Calculated properties

- Ge dangling bond with three Ge back-bonds in the presence of added OH, near the HfO2/Ge(001) interface, 0.6 Å deep in Ge, interface 2, bottom Ge(001)/HfO2 interface: TASK (remark: one site in one model; one charge is only metastable; a lower structure may be missing; the passivant also bonds to other atoms; the passivant doesn't stay bonded at the defect; the defect moves or rebonds away from this site; a nearby site is lower; a lower state of another sort isn't counted; its depth differs with its charge; the same calculation in HSE06 missed its lab check) ε(0/-2) − E_VBM, Ge 0.94 eV
- H_i close to the Ge(110)–GeO2 boundary, 7.7 Å on the Ge side of interface 1, coordinated by 2 Ge at charge +1 and by 1 Ge at charge -1: HSE06 (remark: one site in one model; a metastable level; its depth differs with its charge; this method missed its lab check) ε(0/-1) − E_VBM, Ge 0.03 eV, E_CBM(Ge) − ε(0/-1) 0.63 eV, Fermi level above the amorphous GeO2 VBM at which charge states 0 and -1 have equal formation energy 3.23 eV, thermodynamic transition level (0/-1), energy below the conduction band minimum of amorphous GeO2 1.95 eV